Boltzmann equation in PET-MAD, on a structure that the potential relaxed and DFT didn't predicts that trigonal NaSc5Ni4Bi4Te2 in P3m1 (temperature: 300) has a share of the lattice thermal conductivity that is tunnelling between modes at 300 K by the Boltzmann equation in a learned potential of 3.63 %, a share of the heat-carrying phonons' scattering that is by four-phonon collisions at 300 K by the Boltzmann equation in a learned potential of 7.4 %, a free path beyond which half of the heat is carried at 300 K by the Boltzmann equation in a learned potential of 29.8 nm, a lattice thermal conductivity along a at 300 K by the Boltzmann equation in a learned potential of 4.23 W/(m K), a lattice thermal conductivity along b at 300 K by the Boltzmann equation in a learned potential of 4.23 W/(m K) and a lattice thermal conductivity along c at 300 K by the Boltzmann equation in a learned potential of 1.08 W/(m K). DFT (r2SCAN) gives orthorhombic dicalcium nitride (Ca$_{2}$N) in Pbcn (remark: the magnetic order is undecided) a largest atomic moment of 0.13 μB, a magnetisation of 0.16 T and a size of the spin polarisation at Fermi level of 55 %. r²SCAN+D4 predicts that monoclinic lithium hexafluorogallate (Li$_{3}$GaF$_{6}$) in P2$_{1}$/c has a net magnetic moment of 0.00 μB/atom. r²SCAN+rVV10 predicts that rhombohedral NaSn$_{2}$N$_{2}$ in R$\bar{3}$m (remark: with spin-orbit coupling) has an energy above competing phases of 51 meV/atom. r²SCAN+U gives monoclinic ordered Rb$_{0.5}$Na$_{0.5}$MoO$_{2}$ in P2/m a formation energy of -1.84 eV/atom. DFT (r2SCAN) predicts that monoclinic Zn$_{2}$Sn$_{3}$O$_{8}$ in C2/m has a formation energy of -1.71 eV/atom. Experiment gives GeO2 (hexagonal, P3121) a formation enthalpy of -132.58 kcal/mol (298 K, fluorine bomb calorimetry). hybrid DFT (HSE06) gives orthorhombic germanium dioxide (GeO$_{2}$) in Pbcn a formation energy of -1.68 eV/atom. r²SCAN+D4 predicts that rhombohedral Bi$_{2}$CdSe$_{4}$ in R$\bar{3}$m has a shear modulus of 19 GPa and a Young's modulus of 48 GPa. DFT (r2SCAN) gives Ga3Rh5O12 in C2/c a net magnetic moment of 0.00 μB/atom. DFT (r2SCAN) gives trigonal Al$_{2}$CN in P$\bar{3}$m1 a net magnetic moment of 0.00 μB/atom. r²SCAN+U predicts that orthorhombic Cs$_{4}$KNiO$_{4}$ in Pbca has a free path beyond which half of the heat is carried at 300 K by the Boltzmann equation in r2SCAN+U of 5.6 nm and a share of the heat-carrying phonons' scattering that is by four-phonon collisions at 300 K by the Boltzmann equation in r2SCAN+U of 17.8 %. DFT (r2SCAN) gives trigonal Cu$_{15}$Zn$_{8}$GeS$_{24}$ in P3m1 a volume of 18.1 Å³/atom. hybrid DFT (HSE06) predicts that monoclinic Lu$_{2}$AlO$_{3}$(PO$_{4}$) in Cm has a net magnetic moment of 0.00 μB/atom. DFT (r2SCAN) predicts that tetragonal CaAg$_{6}$ in I4/mmm has a phonon-limited resistivity at 300 K of 6.4 μΩ cm. r²SCAN+rVV10 predicts that tetragonal PbYBiZrO$_{6}$(1 0 3) surface in P4bm (remark: perhaps lowered by a distortion) has a surface energy of 0.95 J/m2. r²SCAN+rVV10 predicts that monoclinic calcium bismuth tantalate (CaBi$_{2}$Ta$_{2}$O$_{9}$) in C2/m has a density of 8.55 g/cm³, an energy above competing phases of 47 meV/atom and a cohesive energy of 6.16 eV/atom. r²SCAN with independent particles and HSE06's gap, at long wavelengths predicts that trigonal W$_{2}$S$_{7}$ in P3m1 has a long-wave birefringence by independent particles of 0.606 and a long-wave refractive index by independent particles of 3.03. Experiment gives Li2O (Fm-3m) a refractive index of 1.644 (antifluorite (C1), at 589 nm). r²SCAN, of the electrons alone, at long wavelengths predicts that antifluorite lithium oxide has a birefringence of 0.000 and a refractive index of 1.654. DFT (r2SCAN) gives Eu2AgInAs2H2 in P-4m2 a net magnetic moment of 1.75 μB/atom. DFT (r2SCAN) gives PaMn2 in I4/mmm a density of 10.24 g/cm³, an energy above competing phases of 83 meV/atom, a cohesive energy of 4.22 eV/atom and a states at Fermi level of 0.73 per eV per atom. DFT (r2SCAN) gives tangeite CaCuVO$_{4}$(OH) (temperature: 300) (remark: without scattering by spins) a lattice thermal conductivity in its best direction at 300 K by the Boltzmann equation in r2SCAN of 2.75 W/(m K), a mean lattice thermal conductivity with one isotope of each element at 300 K by the Boltzmann equation in r2SCAN of 2.24 W/(m K), a lattice thermal conductivity along a at 300 K by the Boltzmann equation in r2SCAN of 2.27 W/(m K), a lattice thermal conductivity along b at 300 K by the Boltzmann equation in r2SCAN of 2.75 W/(m K) and a lattice thermal conductivity along c at 300 K by the Boltzmann equation in r2SCAN of 1.66 W/(m K). r²SCAN+U predicts that BiCu2O4 in C2/c has a largest atomic moment of 0.63 μB, a magnetisation of 0.00 T and a lead of parallel spins over the best other order of -11.2 meV per magnetic atom. phonons alone in r²SCAN, at 300 K predicts that tetragonal ScNi$_{4}$As$_{2}$ in P4$_{2}$/mnm has a mean free path of electrons at 300 K in r2SCAN of 5.4 nm. DFT-PBEsol gives the (310) surface of Bi2GeO5 in Cmc21 an ionization energy of 6.24 eV.